First-principles data

Formula; Space group; Method; Calculated absorption onset relative to the band gap [eV]; E_onset (direct absorption, α = 10/μm) [eV]; α at 589 nm (direct transitions only) [per μm]; Theoretical maximum power conversion efficiency of a 0.5 μm thick solar cell from direct absorption [%]
PdS2O5; Cmcm, #63; r²SCAN+rVV10 shifted to the HSE06 gap; 1.45; 4.10; 0.00; 2.5
CsCuFe2Br8; C2/m, #12; r²SCAN+U+rVV10 shifted to the HSE06 gap; 0.04; 1.97; 22; 25.2
RhSF; P21/c, #14; r²SCAN shifted to the HSE06 gap; 0.27; 2.14; 6.6; 21.4
SbNS2F6; C2/m; r²SCAN+rVV10 shifted to the HSE06 gap; 0.02; 3.49; 0.00; 1.5